Compound; Space group; Functional; Remark; Result
monoclinic Sr2SiS4; P21; r²SCANh; without LO-TO splitting; highest Γ-point phonon frequency 550 cm-1
Cu5O2(AsO4)2; P-1; HSE06 hybrid DFT; -; "wavenumber of the most intense infrared band (HSE06) 781 cm-1; IR intensity of the strongest mode (HSE06) 1301 km/mol per formula unit; total IR intensity per unit volume (HSE06) 45.93 km/mol per Å³; strongest IR line intensity normalized to the sum of all IR intensities, calculated with HSE06 14 %; highest zone-centre vibrational wavenumber from HSE06, excluding the LO shift 870 cm-1"
perovskite CaZrS3; Pnma; r2SCAN meta-GGA; -; net magnetic moment μ 0.00 μ_B/atom
Sr3Al2O6; I4/mmm; PBE0; -; net magnetic moment μ 0.00 μ_B/atom